{"compound": "Sr3AuZr4As8O32 (1-10) surface", "space_group": "No. 1", "method": "DFT (PBEsol)", "remark": "may be polar", "E_surf [J m-2]": 0.6}
{"compound": "Sn8CrCd7Cu16Te16S16", "space_group": "No. 42", "method": "hybrid DFT (HSE06)", "theoretical bandgap energy [eV]": 0.6}
{"compound": "BaB4S7", "space_group": "Pmn21", "method": "r2SCAN+rVV10", "bulk modulus B0 [GPa]": 73}
{"compound": "Ca7Ir16NbO48", "space_group": "C2/m", "system": "(1-21) surface", "method": "DFT (r2SCAN)", "E_surf [J m-2]": 1.0}
{"compound": "NbTe3 (010) surface", "space_group": "No. 63", "method": "r2SCAN+D4", "E_surf [J m-2]": 0.2}
{"compound": "orthorhombic perovskite strontium hafnate (010) surface", "space_group": "No. 62", "method": "r2SCAN+rVV10", "E_surf [J m-2]": 1.5}
{"compound": "In2SiTe6", "space_group": "C2/c", "method": "r2SCAN+rVV10", "magnetic moment per atom [μB/atom]": 0.0}
{"compound": "WCd8Hg3Se12", "space_group": "No. 1", "method": "r2SCAN+rVV10", "magnetic moment per atom [μB/atom]": 0.0}